{"compound": "titanium disilicide (TiSi2)", "space_group": "Fddd", "system": "calcium substituting for titanium (Ca_Ti)", "method": "PBEsol on r²SCAN geometries", "remark": "not checked against measurements", "defect formation energy of dissolved Ca, chemical potentials fixed by bulk Ca and bulk Ti [eV]": 3.57}
{"compound": "nickel disilicide (NiSi2)", "space_group": "Fm-3m", "system": "V_Ni–C complex, C coordinated by 4 Si, vacancy formation energy included, C from CH4 releasing H2, removed Ni referenced to elemental Ni", "method": "r²SCAN+rVV10 on rescaled r²SCAN geometries", "remark": "not checked against measurements", "solution energy without ZPE correction [eV]": 5.62, "solution energy with zero-point vibrational energy (ZPVE) evaluated at the r2SCAN level [eV]": 5.07}
{"compound": "amorphous-phase Ta3N5", "system": "one H2 molecule, site of lowest insertion energy in one supercell, nearest atom of the unperturbed glass 2.31 Å from its center, tightest contact H–N 2.12 Å", "method": "r²SCAN on r²SCAN+rVV10 geometries", "remark": "not checked against measurements; a learned potential made the glass; for the intact gas, which may also react with the glass", "E(host + dissolved gas) − E(host) − E(free gas) [eV]": 0.43}
{"compound": "VN", "space_group": "P-6m2", "system": "interstitial Pd", "method": "r²SCAN", "remark": "not checked against measurements; it pushes an atom of V off its site", "E_sol(Pd) vs. bulk Pd [eV]": 13.30}
{"compound": "iridium monosilicide (IrSi)", "space_group": "Pnma", "system": "V_Si–S complex, S with 6 Ir and 2 Si neighbors, including Si vacancy formation, chemical potentials from gaseous S2 for S and the pure element for Si", "method": "PBEsol on rescaled r²SCAN geometries", "remark": "not checked against measurements", "solution energy without ZPE correction [eV]": 1.11, "solution energy with zero-point vibrational energy (ZPVE) evaluated at the r2SCAN level [eV]": 1.14}
{"compound": "dinickel silicide (Ni2Si)", "space_group": "Pnma", "system": "chromium substituting for nickel (Cr_Ni), lowest-energy inequivalent site, rich limits bounded by the elemental phases or spontaneous vacancy formation, competing compounds not considered", "method": "PBEsol on r²SCAN geometries", "remark": "not checked against measurements", "defect formation energy of dissolved Cr, Ni-rich chemical potentials, bulk Cr reference [eV]": 1.13, "defect formation energy of dissolved Cr, Si-rich chemical potentials, bulk Cr reference [eV]": 0.19}
{"compound": "divanadium nitride (V2N)", "space_group": "P-31m", "system": "rhodium substituting for nitrogen (Rh_N), lowest-energy inequivalent site, rich limits bounded by the elemental phases or spontaneous vacancy formation, competing compounds not considered", "method": "RPBE on r²SCAN geometries", "remark": "not checked against measurements", "defect formation energy of dissolved Rh, V-rich chemical potentials, bulk Rh reference [eV]": 2.88, "defect formation energy of dissolved Rh, N-rich chemical potentials, bulk Rh reference [eV]": 5.43}
{"compound": "Ti2N", "space_group": "P42/mnm", "system": "interstitial I, most stable site, I next to 8 Ti and 3 N, host Ti/N displaced off the lattice sites, I taken from I2 gas", "method": "r²SCAN+rVV10 on rescaled r²SCAN geometries", "remark": "not checked against measurements; the lowest interstitial has a host atom off its site, which may take a high barrier to reach; in the undisturbed crystal it would dissolve less, bind to vacancies more strongly and perhaps move faster; the small cell strains the interstitial, raising its energy", "solution energy without ZPE correction [eV]": 6.58, "solution energy with zero-point vibrational energy (ZPVE) evaluated at the r2SCAN level [eV]": 6.61}
{"compound": "one Au interstitial in FSG (SiOF) with 7% F", "system": "q = +2, E_F = E_g/2 above the VBM, average of the lowest-energy sites of all cells", "method": "HSE06 on r²SCAN geometries", "remark": "not checked against measurements; the glass is a bond-switching model", "formation energy with μ_Au set to the energy of an isolated Au atom [eV]": 3.91}
{"compound": "RuTi", "space_group": "Pm-3m", "system": "La on Ru's site", "method": "r²SCAN", "remark": "not checked against measurements; may not be converged with the cell's size", "defect formation energy of dissolved La, chemical potentials fixed by bulk La and bulk Ru [eV]": 6.06}
{"compound": "single interstitial Ti atom in a-Si3N4", "system": "q = +3, E_F = E_g/2 above the VBM, average of the lowest-energy sites of all cells", "method": "HSE06 on r²SCAN geometries", "remark": "not checked against measurements; a learned potential made the glass; the guest binds to a flaw of the glass in some cells", "formation energy with μ_Ti set to the energy of an isolated Ti atom [eV]": -3.98}
{"compound": "an extra Co atom in amorphous Zn2SiO4", "system": "charge +3, Fermi level at mid-gap, mean over cells' lowest sites", "method": "r²SCAN", "remark": "not checked against measurements; a learned potential made the glass", "E_sol vs. bulk Co [eV]": 0.82, "formation energy with μ_Co set to the energy of an isolated Co atom [eV]": -3.81}